wurtzite AlN (space group P63mc), Os on Al's site, charge -1, spin 1, about C3v symmetry, nucleus: N with 4 Al at 1.86 to 1.90 Å, 4.79 Å from the atom with the most spin, mean of 6 alike / DD-PBE0 on HSE06 geometries / isotropic part of the nitrogen-14 hyperfine tensor: 1.39 MHz / nitrogen-14 anisotropic hyperfine parameter (A∥ − a)/2: 0.20 MHz / e²Qq/h (¹⁴N): -0.42 MHz / Voronoi atomic spin population ρ: 0.006 electrons
wurtzite GaN (space group P63mc), interstitial Pt, charge +1, spin 1/2, about C1 symmetry, nucleus: N with 3 Ga at 1.90 to 2.05 Å and 1 Pt at 1.97 Å, 1.97 Å from the atom with the most spin / PBEsol on HSE06 geometries / isotropic part of the nitrogen-14 hyperfine tensor: 6.77 MHz / nitrogen-14 anisotropic hyperfine parameter (A∥ − a)/2: 11.1 MHz / e²Qq/h (¹⁴N): -1.23 MHz / Voronoi atomic spin population ρ: 0.226 electrons